| Compound | Space group | Case | Theory | Remark | Result |
|---|---|---|---|---|---|
| SnHfO3 | R-3c | - | rSCAN | - | energy of formation -2.6 eV per atom |
| Mg2TiGa | P4/mmm | - | MACE-MPA-0 (machine-learned potential) | - | elastic constant C44 63.11 GPa; Poisson's ratio (Hill average) 0.223; longitudinal speed of sound in a polycrystal 5.756 km/s; transverse speed of sound in a polycrystal 3.436 km/s; elastic Debye temperature 431.6 K |
| GaAlP2 | C2/m | - | DFT-LDA | - | energy of formation -0.3 eV per atom |
| V3RuN | Pm-3m | - | PBEsol+DMFT | - | theoretical band gap 0.0 eV |
| CoNiCuAl2 | P3m1 | +4.5% shear strain between [0001] and [1-100] | r2SCAN meta-GGA | - | density of states within about 0.2 eV of the Fermi level 0.538 states/eV per atom; energy relative to the unstrained cell 4.335 meV/atom; shear stress 2.408 GPa |
| Pd5Ag | P4/mmm | - | HISS | - | lowest optical phonon at the zone centre (negative if imaginary) 58.23 cm⁻¹ |
| ZnPb4Se2Te3 | I-4m2 | on the lattice of ZnHg4Se2Te3 | r2SCAN+rVV10+SOC | - | density of states within about 0.2 eV of the Fermi level 0.157 states/eV per atom |
| Zn2HfSnO6 | R3 | - | DFT (PBEsol) | - | mean electron mass 0.29 electron masses |
| Hf6Sc2In | Immm | - | MACE-MPA-0 (machine-learned potential) | - | energy of formation 0.0 eV per atom |
| Mg2LiNi | P4/mmm | - | DFT (PBEsol) | - | lowest optical phonon at the zone centre (negative if imaginary) 114.9 cm⁻¹; resistivity from phonons at 300 K (in the basal plane) 12.62 μΩ cm; resistivity from phonons at 300 K (along c) 17.28 μΩ cm; electron-phonon coupling constant λ 0.366; electrons' mean free path at 300 K 7.754 nm |
| NiPt2Ag3Bi6 | R-3 | - | PET-OMat-S (machine-learned potential) | - | transverse speed of sound in a polycrystal 1.326 km/s; elastic Debye temperature 152.8 K |
| Mg2Hg4TeSSe4 | C2/m | - | HSE06 hybrid DFT | - | energy of formation -0.5 eV per atom |
| ZnCN2 | I-42d | at 6 GPa | HSE06 hybrid DFT | - | change in volume -9.569 % |
| GeSi2 | P3m1 | +2.4% uniaxial strain along [0001], other dimensions held | MS1 | - | energy relative to the unstrained cell 7.956 meV/atom; uniaxial stress, positive in tension 4.866 GPa |
| AuMgCu2 | P4/mmm | on the lattice of AuAgCu2 | HISS | - | density of states within about 0.2 eV of the Fermi level 0.252 states/eV per atom; mean Fermi velocity 11.79 10⁵ m/s |
| LaIrGa5 | P4/mmm | on the lattice of LaCoGa5 | HSE03 | - | lowest optical phonon at the zone centre (negative if imaginary) 80.32 cm⁻¹ |
| NiCN2 | P-6m2 | at 8 GPa | PET-OMat-S (machine-learned potential) | - | highest zone-centre vibration of the computed cell 1996 cm⁻¹ |
| GaAl4PAs4 | Imm2 | - | DFT (PBEsol) | doubtful | mean electron mass 0.32 electron masses |
| Zn3Ir | I4/mmm | - | HSE06 hybrid DFT | - | energy of formation -0.3 eV per atom |
| Al6PAs5 | P-4m2 | at 1 GPa | r2SCAN meta-GGA | - | volume 22 Å³ per atom |
| ZrTaC2 | R-3m | - | r2SCAN-L | - | volume 12 Å³ per atom |
| In2AlSb3 | C2221 | - | r2SCAN meta-GGA | - | energy of formation -0.3 eV per atom |
| MgZnO2 | C2/m | -1% uniaxial strain along [010] | r2SCAN meta-GGA | - | longest distance from Mg to its first shell of neighbours 2.121 Å; mean transverse strain 0.249 % |
| NbWSnP | Imm2 | - | TM | - | volume 17 Å³ per atom |
| K3BO3 | P63/m | on the lattice of Tl3BO3 | HSE06 hybrid DFT | - | theoretical smallest direct gap 2.361 eV |
| Sr2Mg2PdPtSi4 | C222 | - | HSE06 hybrid DFT | - | volume 20 Å³ per atom |
| Ti4Ni4In2BiSb | I-4 | - | CHGNet 0.3.0 (machine-learned potential) | without LO-TO splitting | top optical phonon 215 cm⁻¹ |
| KAsF4 | C2 | -0.75% biaxial strain in the (001) plane | r2SCAN meta-GGA | - | lattice constant b 4.508 Å; lattice constant c 6.120 Å; density 3.112 g/cm³; mean distance to the nearest neighbour 1.981 Å; longest distance from As to its first shell of neighbours 1.934 Å; strain normal to the (001) plane 0.746 % |
| Fr5CuO2Te | P4/mmm | -1% biaxial strain in the (110) plane | DFT (PBEsol) | - | energy relative to the unstrained cell 0.795 meV/atom; mean in-plane stress, positive in tension -0.334 GPa |
| As2S2Te | R3m | - | r2SCAN+SOC | - | hole mass (harmonic mean over directions) 0.446 m_e |
| CaBiSe3 | C2/m | - | r2SCAN meta-GGA | - | mean electron mass 0.27 electron masses |
| Pd3S | Cmcm | - | MACE-MPA-0 (machine-learned potential) | - | volume 16 Å³ per atom |